First-principles data

Calculations on bixbyite La2O3 (temperature: 600) with Boltzmann equation in r2SCAN yield a mean phonon thermal conductivity at 600 K calculated with the r2SCAN functional of 3.42 W/mK, a smallest eigenvalue of the κ_L tensor at 600 K (r2SCAN-BTE) of 3.42 W/mK, an anisotropy factor κ_lat(max)/κ_lat(min) at T = 600 K from the BTE with the r2SCAN meta-GGA of 1.00, a r2SCAN BTE mode-averaged phonon linewidth normalized by frequency at 600 K of 5.14 % and a fraction of the phonon thermal conductivity carried by interband tunneling at 600 K (r2SCAN BTE) of 22.78 %.